We ran PET-OMat-S (machine-learned potential) on TaTi2N3 [R32] and found that its elastic constant C44 is 161.0 GPa, its Poisson's ratio (Hill) is 0.220, its polycrystalline P-wave velocity is 7.837 km s⁻¹, its polycrystalline shear wave velocity is 4.694 km s⁻¹ and its Debye temperature (elastic) is 713.3 K.